{"compound": "amorphous InGaZnO4", "system": "Ga atom (neighbours O at 1.82, 1.83 and 1.84 Å; H at 1.60 Å; nearest metal Ga at 2.84 Å; 1.6 Å from the defect) at an O vacancy holding one H (charge -1; as H on metal; the missing O was bonded to 1 Ga and 2 Zn; nearest metals Zn at 1.9 Å, Ga at 2.0 Å, Zn at 2.1 Å, Ga at 2.6 Å and Zn at 2.9 Å)", "method": "HSE06 ΔSCF on r²SCAN geometries", "remark": "not checked against measurements; a learned potential made the glass; metals trap two of the electrons, and in HSE06 such forms are almost never as stable as charge +1; includes a lasting rearrangement of the glass; without the cell's charged background, about 0.2 eV higher per unit of positive charge", "Ga 2p BE shift vs. mean Ga BE of the defect-free film [eV]": -0.08}